MnSn [P6/mmm], (10-10) surface, slab thickness = 7.7 Å by PET-OMat-S (machine-learned potential) -> surface energy σ 1.0 J m⁻²
Nb8W [I4/mmm], (110) surface, slab thickness = 20.8 Å by r2SCAN meta-GGA -> surface energy σ 2.2 J m⁻²
Hf3Ti3Ge2Si [P-62m], (10-10) surface, slab thickness = 12.1 Å by r2SCAN+SOC -> surface energy σ 2.4 J m⁻²
SnHg3S4 [I-42m], (100) surface, slab thickness = 12.0 Å by r2SCAN+SOC (remark: doubtful: it includes the strain energy of another functional's geometry) -> surface energy σ 0.2 J m⁻²